HSE06 on r2SCAN+rVV10 geometries gives wurtzite ZnS doped with 8.33% Mg on the cation sites (unstressed, one Zn44Mg4S48 SQS, +P to −P along the lowest unconstrained path located, 48 f.u. switched) (remark: not checked against measurements) an energy barrier to polarisation reversal, ΔEb of 69.8 meV per formula unit.
GGA-PBEsol gives polar orthorhombic Hf0.25Zr0.75O2 (space group 29) with cation-site La at 6.25% and compensating O vacancies on 1.56% of the O sublattice (zero pressure, single Zr23Hf7La2O63 SQS realization, uniform (no nucleation or domain walls) switching through the tetragonal phase) (remark: not checked against measurements) an energy barrier to polarisation reversal, ΔEb of 48.6 meV per formula unit, an energy difference between the reversed and initial states at fixed dopant positions of 36.9 meV per formula unit and a switched charge density along c divided by two (Ps) of 47.3 μC/cm².
r²SCAN predicts that wurtzite Zn0.67Mg0.33O doped with 4.17% Be on the cation sites (unstressed, one Zn30Mg16Be2O48 SQS, +P to −P along the lowest unconstrained path located, 48 f.u. switched) (remark: not checked against measurements) has an energy barrier to polarisation reversal, ΔEb of 51.7 meV per formula unit.
r2SCAN+rVV10 predicts that ZrO2 (polar orthorhombic, No. 29) doped with Mg and Mo on 3.12% and 3.12% of the cation sites respectively (zero stress, single Zr30MgMoO64 SQS, homogeneous polarization switching via Pbcm, O ions crossing the cation planes) (remark: not checked against measurements) has an energy barrier to polarisation reversal, ΔEb of 125.1 meV per formula unit, an energy difference between the reversed and initial states at fixed dopant positions of -1.5 meV per formula unit and a switched charge density along c divided by two (Ps) of 68.1 μC/cm².
r²SCAN predicts that ZrO2 (polar orthorhombic, No. 29) doped with La and Nb on 6.25% and 6.25% of the cation sites respectively (Zr28La2Nb2O64 SQS (one configuration), (001) film strained biaxially by +2%, collective polarization reversal, anions crossing the cation planes, Pbcm-mediated) (remark: not checked against measurements) has an energy barrier to polarisation reversal, ΔEb of 157.4 meV per formula unit, an energy difference between the reversed and initial states at fixed dopant positions of 0.9 meV per formula unit and a switched charge density along c divided by two (Ps) of 76.8 μC/cm².
HSE06 on r2SCAN+rVV10 geometries gives w-Al0.75Sc0.25N:(Si,C) with Si substituting 8.33% of cations and C substituting 8.33% of anions (unstressed, one Al32Sc12Si4C4N44 SQS, +P to −P along the lowest unconstrained path located, 48 f.u. switched) (remark: not checked against measurements) an energy barrier to polarisation reversal, ΔEb of 82.7 meV per formula unit.
LDA predicts that Sr and Hf co-doped wurtzite GaN (8.33% and 8.33% of cation sites, respectively) (fully relaxed, one Ga40Sr4Hf4N48 SQS, uniform switching through the layered hexagonal (P6_3/mmc) structure) (remark: not checked against measurements) has an energy barrier to polarisation reversal, ΔEb of 368.2 meV per formula unit, an energy difference between the reversed and initial states at fixed dopant positions of 19.5 meV per formula unit and a switched charge density along c divided by two (Ps) of 125.4 μC/cm².
LDA gives wurtzite ZnO with Ge on 4.17% of the cation sites and compensating vacancies on 4.17% of the cation sites (stress-free, one quasi-random Zn44Ge2O48 cell, lowest unconstrained path found for polarization reversal in 48 formula units) (remark: not checked against measurements) an energy barrier to polarisation reversal, ΔEb of 42.1 meV per formula unit.
HSE06 on r2SCAN+rVV10 geometries predicts that polar orthorhombic HfO2 (space group 29) with cation-site Sr at 3.12% and compensating O vacancies on 1.56% of the O sublattice (Hf31SrO63 SQS (one configuration), (001) film strained biaxially by +2%, collective polarization reversal, anions crossing the cation planes, Pbcm-mediated) (remark: not checked against measurements) has an energy barrier to polarisation reversal, ΔEb of 199.7 meV per formula unit.
r2SCAN+rVV10 predicts that polar orthorhombic Hf0.75Zr0.25O2 with Si substituting for 6.25% of the cations (zero pressure, single Hf23Zr7Si2O64 SQS realization, uniform (no nucleation or domain walls) switching through the tetragonal phase) (remark: not checked against measurements; the path passes a structure below both polar states; the tetragonal structure is distorted) has an energy barrier to polarisation reversal, ΔEb of 17.9 meV per formula unit.
LDA gives polar orthorhombic (Pca21) Hf0.5Zr0.5O2 with Cr on 18.8% of the cation sites and compensating vacancies on 4.69% of the O sites (stress-free, one quasi-random Hf13Zr13Cr6O61 cell, uniform polarization reversal with oxygen crossing the cation planes, through Pbcm) (remark: not checked against measurements; an electronic state is unsure) an energy barrier to polarisation reversal, ΔEb of 185.4 meV per formula unit and an energy difference between the reversed and initial states at fixed dopant positions of 20.3 meV per formula unit.
LDA predicts that ZrO2 (polar orthorhombic, No. 29) doped with La and Mo on 6.25% and 3.12% of the cation sites respectively (unstressed, one Zr29La2MoO64 SQS, +P to −P along the lowest unconstrained path located, 32 f.u. switched) (remark: not checked against measurements) has an energy barrier to polarisation reversal, ΔEb of 13.3 meV per formula unit.
LDA gives polar orthorhombic ZrO2 (space group 29) with cation-site Eu at 6.25% and compensating O vacancies on 1.56% of the O sublattice (zero stress, single Zr30Eu2O63 SQS, homogeneous polarization switching via Pbcm, O ions crossing the cation planes) (remark: not checked against measurements) an energy barrier to polarisation reversal, ΔEb of 144.5 meV per formula unit, an energy difference between the reversed and initial states at fixed dopant positions of 16.8 meV per formula unit and a switched charge density along c divided by two (Ps) of 68.5 μC/cm².
r²SCAN predicts that HfO2 (polar orthorhombic, No. 29) doped with Y and Ta on 6.25% and 6.25% of the cation sites respectively ((001) layer under equibiaxial strain of -2%, one Hf28Y2Ta2O64 special quasi-random cell, domain-wall-free polarization reversal through the tetragonal phase) (remark: not checked against measurements) has an energy barrier to polarisation reversal, ΔEb of 91.7 meV per formula unit, an energy difference between the reversed and initial states at fixed dopant positions of -3.9 meV per formula unit and a switched charge density along c divided by two (Ps) of 57.9 μC/cm².
HSE06 on r2SCAN+rVV10 geometries gives polar orthorhombic ZrO2 (space group 29) with cation-site In at 6.25% and compensating O vacancies on 1.56% of the O sublattice ((111)-oriented film at +2% biaxial strain, single Zr30In2O63 special quasirandom structure, lowest unconstrained polarization-switching path found for 32 formula units) (remark: not checked against measurements; its saddle is one of uniform reversal) an energy barrier to polarisation reversal, ΔEb of 13.2 meV per formula unit.
GGA-PBEsol predicts that wurtzite ZnO doped with 4.17% Mn on the cation sites (fully relaxed, one Zn46Mn2O48 SQS, uniform switching through the layered hexagonal (P6_3/mmc) structure) (remark: not checked against measurements; a structure has almost no gap, so the k-mesh may be too coarse) has an energy barrier to polarisation reversal, ΔEb of 115.9 meV per formula unit and an energy difference between the reversed and initial states at fixed dopant positions of 0.0 meV per formula unit.
HSE06 on r2SCAN+rVV10 geometries predicts that wurtzite ZnO doped with 25% Be on the cation sites ((0001)-oriented film at +3% biaxial strain, single Zn36Be12O48 special quasirandom structure, lowest unconstrained polarization-switching path found for 48 formula units) (remark: not checked against measurements) has an energy barrier to polarisation reversal, ΔEb of 35.9 meV per formula unit.
HSE06 on r2SCAN+rVV10 geometries gives the polar Pca2₁ phase of Hf0.5Zr0.5O2 doped with N on 3.12% of anion sites and compensated by vacancies on 1.56% of O sites (biaxially strained (0%) (111) film, single Hf16Zr16O61N2 SQS, coherent polarization reversal by exchange of the polar and nonpolar spacer layers) (remark: not checked against measurements) an energy barrier to polarisation reversal, ΔEb of 62.4 meV per formula unit.